We ran PBEsol on AuSe3SrY [P2_1/m, no. 11] and found that its volume is 25.1 Å³ per atom.
We ran r2SCAN on the (110) surface of V3Rh2Pt [P4/mmm] (3.8 Å film) and found that its surface energy is 2.68 J/m².
We ran vdW-DF-C09 on a sheet of V3CrSe8 [R-3m] (1 layer) (remark: doubtful: it includes the strain energy of another functional's geometry) and found that its energy of formation is -0.53 eV per atom.
When As4Co3IrTi4 [P-43m, no. 215] is calculated with r2SCAN, the bulk modulus is 179 GPa.
When LaLiRhSi2 [F222, no. 22] is calculated with PBEsol (remark: doubtful: it relaxed to a cell whose proportions differ from the given one's by over 8%), the volume is 17.4 Å³ per atom.
We ran r2SCAN on Te substituting for Cu in delafossite LaCuO2 [R-3m] (25% Te) and found that its net spin moment of the cell is 1 μB and its largest spin moment on one atom is 0.154 μB.
When a Ti-for-Y substitution in O4WY [C2/c, no. 15] (1-in-4 replacement) is calculated with r2SCAN, the density of states within about 0.4 eV of the Fermi level is 0.184 states/eV per atom, the spin polarisation near the Fermi level is 45.15 %, the net spin moment of the cell is 3 μB and the largest spin moment on one atom is 0.886 μB.
We ran HSE12s on a S-for-C substitution (site 1 of 2) in C3GaV4 [P6_3/mmc, no. 194] (5.56% S-doped) and found that its density of states within about 0.4 eV of the Fermi level is 0.335 states/eV per atom.